Simulation summary

Q: What does DFT-LDA give for KVBrCl5 (space group Imm2) (remark: doubtful: the cell and its end members may not have kept one structure)?
A: The energy of mixing from KVCl6 and KVBr6 in the F-43m structure is -7.128 meV/atom.

Task: estimate the vdW-DF3-opt1 result for KVBr5Cl (space group Imm2, No. 44) (remark: doubtful: the cell and its end members may not have kept one structure).
Answer: energy of mixing from KVCl6 and KVBr6 in the F-43m structure -11.49 meV/atom